Task: estimate the PET-OMat-S (machine-learned potential) result for VNbHf4Ge4 in P4/m.
Answer: bulk modulus 148 GPa

Q: What does PBEsol give for NiRh4 in C2/m?
A: The bulk modulus is 279 GPa.